Calculated properties

r²SCAN run on ReAg (Cmmm) finished: lowest optical phonon at the zone centre (negative if imaginary) = -39.33 cm⁻¹
r²SCAN run on C (Fd-3m), -1% uniaxial strain along [110] finished: lowest optical phonon at the zone centre (negative if imaginary) = 1323 cm⁻¹, mean electronic relative permittivity = 5.766, long-wavelength refractive index (mean over directions) = 2.401 [experimental value: unstrained C (diamond, Fd-3m): electronic permittivity = 5.67 (square of refractive index, labelled sodium D line), refractive index = 2.419 (at 589 nm, yellow light)]
SevenNet-0 (machine-learned potential) run on CoRu2PtSi4 (Pm) finished: lowest optical phonon at the zone centre (negative if imaginary) = 85.81 cm⁻¹
PET-OMat-S (machine-learned potential) run on Sn2Co2RuMn (P-3m1) finished: lowest optical phonon at the zone centre (negative if imaginary) = 127.0 cm⁻¹
PBEsol run on Hf2Pd (Fm-3m), constrained to the PdAl2 lattice finished: lowest optical phonon at the zone centre (negative if imaginary) = 191.2 cm⁻¹
SevenNet-l3i5 (machine-learned potential) run on InAuSr4N2 (Amm2) finished: lowest optical phonon at the zone centre (negative if imaginary) = 31.86 cm⁻¹
PET-OMAD-S (machine-learned potential) run on WC-type niobium mononitride (P-6m2), at 5 GPa finished: lowest optical phonon at the zone centre (negative if imaginary) = 520.8 cm⁻¹
PET-OMat-S (machine-learned potential) run on Ta3HfC4 (C2/m) finished: lowest optical phonon at the zone centre (negative if imaginary) = 97.49 cm⁻¹
PBE run on Sn2CSi5 (Cm) finished: lowest optical phonon at the zone centre (negative if imaginary) = 45.06 cm⁻¹
LDA run on TaBiBa2O6 (I4/m), -1.2% strain applied along the [001] axis finished: lowest optical phonon at the zone centre (negative if imaginary) = -63.52 cm⁻¹
PBE run on Al2GaYN4 (P3m1), -2% strain applied along the [0001] axis finished: lowest optical phonon at the zone centre (negative if imaginary) = 72.57 cm⁻¹, mean electronic relative permittivity = 5.919, long-wavelength refractive index (mean over directions) = 2.433, birefringence (extraordinary less ordinary index) = -0.098
PBEsol run on AlGaAu (F-43m) finished: lowest optical phonon at the zone centre (negative if imaginary) = 160.3 cm⁻¹
r²SCAN run on FeCo2 (I4/mmm) finished: lowest optical phonon at the zone centre (negative if imaginary) = 162.1 cm⁻¹
PBEsol run on zincblende manganese mononitride, under biaxial strain of +1% in the (110) plane finished: lowest optical phonon at the zone centre (negative if imaginary) = 502.0 cm⁻¹
PET-OMat-S (machine-learned potential) run on Pd2Pt4Ge3 (Amm2) finished: lowest optical phonon at the zone centre (negative if imaginary) = 46.81 cm⁻¹
Tersoff (force field) run on 4H-germanium, under biaxial strain of -3% in the (10-10) plane finished: lowest optical phonon at the zone centre (negative if imaginary) = 72.49 cm⁻¹
PET-MAD-S 1.6 (machine-learned potential) run on Sn3SSe2 (Immm) finished: lowest optical phonon at the zone centre (negative if imaginary) = -103.1 cm⁻¹
GFN1-xTB (tight binding) run on ordered Ge0.5Si2.5N4 (Pm) finished: lowest optical phonon at the zone centre (negative if imaginary) = 123.8 cm⁻¹
SevenNet-0 (machine-learned potential) run on rhombohedral KNbO3 (R3m) finished: lowest optical phonon at the zone centre (negative if imaginary) = 157.0 cm⁻¹
r²SCAN run on Zn2MgCd3O6 (P31m), +1% strain applied along the [11-20] axis finished: lowest optical phonon at the zone centre (negative if imaginary) = 71.82 cm⁻¹
LDA run on InAlO3 (R3c) finished: lowest optical phonon at the zone centre (negative if imaginary) = 148.7 cm⁻¹
PET-OMat-S (machine-learned potential) run on AlRuLa2O6 (P4/mmm) finished: lowest optical phonon at the zone centre (negative if imaginary) = -69.83 cm⁻¹
MACE-MPA-0 (machine-learned potential) run on Sn5Si9 (R3m) finished: lowest optical phonon at the zone centre (negative if imaginary) = 31.28 cm⁻¹
GFN1-xTB (tight binding) run on gallium(III) nitride, uniaxial strain ∥ [1-100]: +2.4%, transverse dimensions constant finished: lowest optical phonon at the zone centre (negative if imaginary) = 96.72 cm⁻¹